| formula | space group | system | method | remark | surface energy γ [J m⁻²] |
|---|---|---|---|---|---|
| monoclinic Cu6B12O25 | C2 | (111) surface | r2SCAN | may be polar | 0.97 |